Crystal, System, Theory, Remark, Mo 3d5/2 core-level binding energy relative to EF (calibrated against one experimental peak) [eV], Mo 3d5/2 binding energy shift relative to the substrate peak [eV], Initial-state contribution to the Mo 3d5/2 core-level shift relative to the substrate peak [eV], Mo 3d5/2 core-level shift from the substrate line (final-state part only) [eV]
uncovered (110) face of molybdenum, "surface Mo atom (bonded to 10 Mo, and to Si and C of the adsorbate; 0.1 Å above the adsorbate-free surface's top heavy atom) beside the adsorbed product of the step SiMe3* → SiMe2* + Me* (earlier: SiMe3(NMe2) dissociates at its bond to NMe2), adsorbed at a surface density of 0.89 × 10¹⁴ per cm²", r²SCAN ΔSCF on r²SCAN+rVV10 geometries, "its lab check passed, but had no case like this; the product may have lower forms", 227.75, -0.15, -0.02, -0.13